First-principles data

Cu2Ag3Co [P3m1, trigonal] / PBEsol / incompressibility: 145 GPa
AlGa3In4Sb8 [Pm, monoclinic], zinc substitutional on gallium (site 1 of 3), 1 of 6 replaced / AM05 (remark: doubtful: it includes the strain energy of another functional's geometry) / substitution energy E_sub: 0.66 eV